* T-phase (P42/nmc) Hf0.5Zr0.5O2 (101) film with 6 layers of metal ions and vacuum on both sides, indexed on a 3.6 × 3.6 × 5.2 Å cell, Hf and Zr in alternate planes, bare, doped with 1 Mg for Hf and 1 O vacancy per 45 Å² cell, dopants in the middle layers: LDA on r²SCAN+rVV10 geometries (remark: not checked against measurements; includes the doped film's leaving its phase) E_sol(Mg), rock-salt MgO consumed, monoclinic HfO2 released 0.611 eV per Mg, magnitude of the doping-induced change in the vacuum-level step 0.08 eV